Task: estimate the r²SCAN+SOC result for positive charge carriers (holes) in Cu2HfSe3 in C2/m, No. 12 (remark: The undoped crystal's own electrons and holes change the coefficient by 10 μV/K or more up to 10¹⁸ per cm³ at 600 K and up to 10¹⁹ at 900 K, and the second set's often at heavier doping and lower temperature too. Those values, of which some even have their sign reversed, hang on the gap, and on giving electrons and holes the same relaxation time. r2SCAN usually makes a gap too narrow. HSE06 gives these bands a gap of 1.21 eV).
Answer: Seebeck coefficient at 300 K (doping 1e+18 per cm³) 535 μV/K, Seebeck coefficient at 300 K (doping 1e+19 per cm³) 342 μV/K, Seebeck coefficient at 300 K (doping 1e+20 per cm³) 174 μV/K and Seebeck coefficient at 300 K (doping 1e+21 per cm³) 71 μV/K

Task: estimate the HSE06+SOC result for electrons in Y2RhSbO7 in Imma.
Answer: Seebeck coefficient at 900 K (doping 1e+18 per cm³) -620 μV/K, Seebeck coefficient at 900 K (doping 1e+19 per cm³) -422 μV/K, Seebeck coefficient at 900 K (doping 1e+20 per cm³) -236 μV/K and Seebeck coefficient at 900 K (doping 1e+21 per cm³) -104 μV/K

Task: estimate the r²SCAN+SOC result for holes in La4N2Te2Se in C2/m (remark: The undoped crystal's own electrons and holes change the coefficient by 10 μV/K or more up to 10¹⁸ per cm³ at 900 K, and the second set's often at heavier doping and lower temperature too. Those values hang on the gap, and on giving electrons and holes the same relaxation time. r2SCAN usually makes a gap too narrow. HSE06 gives these bands a gap of 1.21 eV).
Answer: highest power factor over relaxation time (300 K) 6.0 ×10¹⁰ W/(m K² s), highest power factor over relaxation time (600 K) 16 ×10¹⁰ W/(m K² s) and highest power factor over relaxation time (900 K) 26 ×10¹⁰ W/(m K² s)

Q: What does r²SCAN+SOC give for positive charge carriers (holes) in AgAl(SO4)2 in C2/m, No. 12 (remark: The holes are so heavy that they may hop rather than move in bands, which the calculation assumes)?
A: The highest power factor over relaxation time (300 K) is 11 ×10¹⁰ W/(m K² s), the highest power factor over relaxation time (600 K) is 9.1 ×10¹⁰ W/(m K² s) and the highest power factor over relaxation time (900 K) is 7.4 ×10¹⁰ W/(m K² s).